First-principles data

With rev-vdW-DF2, we obtain for a bilayer of MoSSe (S-Mo-Se from the bottom) in AbA AcA stacking (sites lettered from the bottom, anions in capitals) (remark: not checked against measurements; sensitive to the choice of valence shells) an energy measured from that of the AbA BaB registry of 72.50 meV per unit cell and an interlayer separation measured between the facing planes of atoms of 3.667 angstrom.